According to LDA, the hafnium tantalum aluminum carbide Hf2TaAlC4 in Pmmm has an average DOS within approximately ±0.2 eV of the Fermi level of 0.127 states/eV per atom.